Simulation summary

compound; method; remark; result
amorphous Ga21Se79; r2SCAN+rVV10; a learned potential made the glass; "density 4.473 g/cm³; Young's modulus 19.202 GPa; mean coordination 2.582; mean bond length 2.402 Å; formation energy -0.256 eV/atom"
a-AlO₀.₆₄N₀.₅₇; r2SCAN+rVV10; a learned potential made the glass; density 3.11 g/cm³
amorphous Fe67P23Co10; r2SCAN; a learned potential made the glass; "density 7.181 g/cm³; mean coordination 12.225; mean bond length 2.548 Å; formation energy -0.141 eV/atom"
a-(Ta₂O₅)₀.₆₃₂(Bi₂O₃)₀.₁₉₈(Al₂O₃)₀.₀₅₇(WO₃)₀.₁₁₃; r2SCAN+rVV10; a learned potential made the glass; "density 7.614 g/cm³; Young's modulus 76.024 GPa; mean coordination of the cations 5.718; mean bond length 2.038 Å; formation energy -2.709 eV/atom"
a-Ge₃₅Sb₁₄Se₅₁ (at.%); r2SCAN+rVV10; a learned potential made the glass; density 4.87 g/cm³
a-Ag₂₂In₁₂Se₂₈S₃₈ (at.%); r2SCAN+rVV10; a learned potential made the glass; "density 5.113 g/cm³; Young's modulus 32.781 GPa; mean coordination 3.787; mean bond length 2.572 Å; formation energy -0.138 eV/atom"
a-Sb₂₈Te₇₂ (at.%); r2SCAN+rVV10; a learned potential made the glass; "density 5.867 g/cm³; Young's modulus 19.842 GPa; mean coordination 2.640; mean bond length 2.901 Å; formation energy 0.033 eV/atom"
amorphous As5Se50Te45; r2SCAN+rVV10; a learned potential made the glass; density 5.11 g/cm³
a-Si₁₇Sb₁₄Te₆₉ (at.%); a learned potential; -; "density 5.039 g/cm³; number density 27.618 atoms/nm³; mean coordination 2.656"
a-In₁₅As₄₅Se₄₀ (at.%); r2SCAN+rVV10; a learned potential made the glass; density 4.97 g/cm³
amorphous Ga29As21Ge11Se39; r2SCAN+rVV10; a learned potential made the glass; density 4.87 g/cm³
a-Al₀.₆₃Si₀.₃₇O₁.₂N₀.₃₂; a learned potential; -; "density 2.802 g/cm³; number density 83.289 atoms/nm³; mean coordination of the cations 4.225"
a-(HfO₂)₀.₈₇₆(Al₂O₃)₀.₁₂₄; r2SCAN+rVV10; a learned potential made the glass; density 8.48 g/cm³
a-Ge₁₀As₁₂Te₇₈ (at.%); a learned potential; -; "density 5.479 g/cm³; number density 28.497 atoms/nm³; mean coordination 2.540"
a-(SiO₂)₀.₆₉(CaO)₀.₃₁; r2SCAN+rVV10; a learned potential made the glass; density 2.52 g/cm³
amorphous Al65B35 oxide; r2SCAN+rVV10; a learned potential made the glass; "density 2.808 g/cm³; Young's modulus 121.409 GPa; mean coordination of the cations 4.117; mean bond length 1.702 Å; formation energy -2.964 eV/atom"